Calculated properties

Compound & Symmetry & Case & Theory & Remark & Total magnetic moment per cell [Bohr magnetons] & Highest spin magnetic moment among all atomic sites [Bohr magnetons] \\
\hline
stannite Cu2CdSnSe4 & I-42m & Nb at the Cu position, substituted fraction x = 1/8 & r²SCAN+rVV10 & doubtful: the moment doesn't fit the electron count, so bands are partly filled on this k-mesh & 1.107 & 0.847 \\